Simulation summary

* trigonal InGaP<sub>2</sub> [P3m1, #156]: WC calculated band gap 0.5 eV [measured: Ga0.5In0.5P (alloy, F-43m): band gap = 1.85 eV (direct)]
* Hf2NbO6 [P-3m1], -1.5% uniaxial strain along [1-100]: RPBE density of states within about 0.2 eV of the Fermi level 0.658 states/eV per atom
* cubic K<sub>4</sub>SnTe<sub>4</sub> [P-43m, #215]: DFT (PBE) lowest optical phonon at the zone centre (negative if imaginary) 16.49 cm⁻¹
* monoclinic BaSnS<sub>2</sub> [P2<sub>1</sub>/c, #14]: DFT (r2SCAN) electron effective mass 0.74 m_e